Simulation summary

When an AlCoRhRu(11$\bar{2}$0) slab (P3m1) (6.8-Å-thick slab) is calculated with r2SCAN meta-GGA, the work function is 4.39 eV. We ran HISS on Ti substituting for Nb (site 1 of 3) in Nb10Ga6C (P-31m) (1 in 30) and found that its N(E) within ~0.4 eV of E$_{F}$ is 0.422 states/eV per atom. We ran DFT (PBEsol) on Al$_{2}$AuZr (Cmcm) and found that its lowest optical-branch frequency at the BZ center (negative for an imaginary mode) is 70.82 cm^-1. We ran r²SCAN+D4 on a GaCuSr$_{2}$O$_{3}$S(100) slab (P4/nmm) (7.7-Å-thick slab) and found that its conduction band minimum below the vacuum level is 2.95 eV.